Task: estimate the rev-vdW-DF2 result for HNEtMe adsorbed on Ru(0001), with a quarter layer of O in hcp hollows (2×2) (adsorbed as the whole molecule, 0.99 per square nanometre).
Answer: shortest bond from adsorbate N to surface Ru 2.29 Å